HSE06 ΔSCF predicts that an O atom (bonded to 2 Si at 1.62 Å with an angle of 152°; 2.0 Å from the defect's centre; 0.1 Å into the amorphous SiO2 from the interface) at a Si dangling bond (backed by two Si and one O) with added F (charge 0; 0.2 Å into the Si from the interface) in a stack of SiO2 on (001) silicon (model 3) (remark: atoms' shifts narrowly missed their lab check; one small model of the interface) has an O 1s core-level shift relative to the same atom in the defect-free structure of 0.21 eV.
LAK ΔSCF on r2SCAN geometries gives an O atom (neighbours Ga at 1.90 Å (which has 4 O), Zn at 1.98 Å (4 O), Zn at 2.05 Å (4 O), Zn at 2.10 Å (4 O); 1.75 Å from the defect) at an O vacancy (charge +2; the missing O was bonded to 2 Ga and 2 Zn; nearest metals Ga at 1.8 Å, Zn at 2.3 Å, Zn at 2.6 Å, Ga at 2.6 Å and Zn at 3.0 Å) in amorphous ternary oxide containing gallium and zinc in a mole ratio of 2 to 1 (remark: not checked against measurements; a learned potential made the glass; includes a lasting rearrangement of the glass; without the cell's charged background, about 0.2 eV higher per unit of positive charge) an O 1s chemical shift in binding energy, referenced to the average of all O sites in the defect-free film of 0.34 eV.
LAK ΔSCF on r2SCAN geometries gives the O atom (of those within 4 Å) whose 1s level changes most at an O vacancy (charge +2) in a-In–Ga–Zn–O with cation ratio In:Ga:Zn = 2:1:1 (remark: not checked against measurements; a learned potential made the glass; without the cell's charged background, about 0.2 eV higher per unit of positive charge; some sites aren't minima in HSE06; some sites include a lasting rearrangement of the glass) an average O 1s chemical shift from the mean oxygen binding energy in the defect-free film (26 sites) of 0.34 eV, an O 1s core-level binding energy shift relative to the O average in the defect-free film (minimum over 26 sites) of -1.01 eV, a XPS binding-energy shift of O 1s from the oxygen average in the defect-free film (highest value among 26 sites) of 1.13 eV, an average O 1s BE shift for the 3 sites with 2 In and 1 Ga nearest neighbors (vs. the O mean in the defect-free film) of 0.34 eV, a mean O 1s binding energy of the 3 sites bound to 2 In, 1 Ga and 1 Zn minus that of all O atoms in the defect-free film of 0.48 eV and an average O 1s BE shift for the 3 sites with 2 In and 2 Zn nearest neighbors (vs. the O mean in the defect-free film) of 0.33 eV.
r2SCAN ΔSCF predicts that an O atom (bonded to 3 Hf at 2.02 to 2.09 Å; 2.5 Å from the defect's centre; 4.3 Å into the monoclinic HfO2(010) from the electrode's outer plane) at interstitial O (2.1 Å into the monoclinic HfO2(010) from the electrode's outer plane) in a stack of monoclinic HfO2(010) between TiN(001) electrodes (remark: atoms' shifts narrowly missed their lab check; one small model of the interface; the stack has a lower, rebuilt form; includes a wider rearrangement of the stack; atoms move off their sites) has an O 1s core-level shift relative to the same atom in the defect-free structure of -0.78 eV.
r2SCAN ΔSCF predicts that an O atom (neighbours Ga at 1.87 Å (which has 4 O), In at 2.16 Å (5 O), Zn at 2.26 Å (5 O), In at 2.34 Å (5 O); 2.39 Å from the defect) at an O vacancy (charge +2; the missing O was bonded to 3 In and 1 Zn; nearest metals Zn at 1.7 Å, In at 2.2 Å, In at 2.3 Å, Ga at 3.1 Å and Ga at 3.3 Å) in InGaZnO4 in the amorphous state (remark: not checked against measurements; a learned potential made the glass; includes a lasting rearrangement of the glass; without the cell's charged background, about 0.2 eV higher per unit of positive charge) has an O 1s chemical shift in binding energy, referenced to the average of all O sites in the defect-free film of 0.22 eV.
PBEsol ΔSCF on HSE06 geometries gives an O atom (bonded to 2 Al at 1.73 to 1.76 Å with an angle of 115°; 3.3 Å from the defect's centre; 4.7 Å into the amorphous Al2O3 from the interface) at an O vacancy (charge 0; 5.2 Å into the amorphous Al2O3 from the interface) in a stack of all-amorphous ZrO2-on-Al2O3 stack (remark: atoms' shifts narrowly missed their lab check; one small model of the interface; includes this model's interface dipole) an O 1s CLS vs. mean BE inside defect-free a-ZrO2 of 0.28 eV, an initial-state component of the O 1s binding-energy shift, referenced to the average peak position inside the pristine a-ZrO2 of -0.65 eV and a ΔBE(O 1s), final-state component, w.r.t. avg. BE inside defect-free a-ZrO2 of 0.93 eV.
PBEsol ΔSCF on HSE06 geometries gives an O atom (bonded to 1 H at 0.97 Å, 1 Al at 1.80 Å and 1 Zn at 2.01 Å; bonded to the added H; 0.1 Å into the amorphous InGaZn4O7 from the interface) at C on O's site with added H (charge 0; spin moment 1 μB; 1.4 Å into the amorphous InGaZn4O7 from the interface) in a stack of all-amorphous Al2O3-on-InGaZn4O7 stack (remark: atoms' shifts narrowly missed their lab check; one small model of the interface; the mean of any spin-split line; includes a wider rearrangement of the stack; a lower structure may be missing) an O 1s CLS vs. mean BE inside defect-free a-InGaZn4O7 of 2.15 eV.
LAK ΔSCF on r2SCAN geometries gives an O atom (of a hydroxyl; neighbours Zn at 1.99 Å (which has 4 O), Zn at 2.03 Å (5 O); H at 0.969 Å; 0.97 Å from the defect) at interstitial H (charge -1; as a hydroxyl; nearest metals Zn at 2.4 Å, Zn at 2.4 Å, Ga at 3.1 Å, In at 3.4 Å and Ga at 3.4 Å) in a-In–Ga–Zn–O with cation ratio In:Ga:Zn = 1:1:4 (remark: a learned potential made the glass; metals trap two of the electrons, and in HSE06 such forms are almost never as stable as charge +1; without the cell's charged background, about 0.2 eV higher per unit of positive charge) an O 1s chemical shift in binding energy, referenced to the average of all O sites in the defect-free film of 0.70 eV.
LAK ΔSCF on r2SCAN geometries predicts that an O atom (of a hydroxyl; neighbours Ga at 1.89 Å (which has 4 O), Ga at 2.19 Å (5 O); H at 0.999 Å; 1.0 Å from the defect) at an O vacancy holding two H (charge +2; as one H on metal and a hydroxyl; the missing O was bonded to 1 In, 2 Ga and 1 Zn; nearest metals Ga at 1.7 Å, Ga at 2.2 Å, In at 2.4 Å, Zn at 2.5 Å and Zn at 3.6 Å) in amorphous In-Ga-Zn oxide (In:Ga:Zn = 1:2:1) (remark: a learned potential made the glass; without the cell's charged background, about 0.2 eV higher per unit of positive charge) has an O 1s chemical shift in binding energy, referenced to the average of all O sites in the defect-free film of 0.98 eV.
r2SCAN ΔSCF gives the O-Si pair (O_i–Si_Al) in sapphire (Al2O3) (charge +1, atom: O with 1 O at 1.42 Å, 1 Si at 1.65 Å and 1 Al at 2.19 Å, part of the defect) (remark: such values missed their lab check) a change in oxygen 1s binding energy from its perfect-crystal value of 1.96 eV, an initial-state contribution to the O 1s core-level shift relative to the perfect crystal of 2.04 eV and a final-state term of the O 1s CLS (referenced to the defect-free bulk) of -0.08 eV.
PBEsol ΔSCF on r2SCAN+rVV10 geometries predicts that an O atom (bonded to O, and to Rh of the surface; one of 2 alike) of intact adsorbed O3 on clean Rh(111) surface (coverage 1.01 per nm²) (remark: not checked against measurements; at best metastable, as a reacted form is lower) has a ΔE_B(O 1s) vs. O bonded to O in O3(g), Φ of the adsorbate-free surface added of -5.85 eV.
r2SCAN ΔSCF predicts that an O atom (neighbours Zn at 1.99 Å (which has 4 O), In at 2.14 Å (6 O), In at 2.17 Å (6 O), In at 2.17 Å (5 O)) in amorphous ternary oxide containing indium and zinc in a mole ratio of 1 to 2 (defect-free, quenched sample 1) (remark: not checked against measurements; a learned potential made the glass) has an O 1s chemical shift in binding energy, referenced to the average of all O sites in the defect-free film of 0.24 eV.